{"compound": "Sc3Se4", "space_group": "Cmmm", "method": "derived from the RPA on formation and cohesion (on r2SCAN's orbitals)", "RPA heat of formation per unit mass [kJ/g]": 2.852}
{"compound": "triclinic FeCoLi₃S₄", "space_group": "P1", "method": "derived from the RPA on formation and cohesion (on r2SCAN's orbitals)", "RPA heat of formation per unit mass [kJ/g]": 3.125}
{"compound": "orthorhombic NiTi₂B₃", "space_group": "Cmcm", "method": "derived from the RPA on formation and cohesion (on r2SCAN's orbitals)", "RPA heat of formation per unit mass [kJ/g]": 2.674}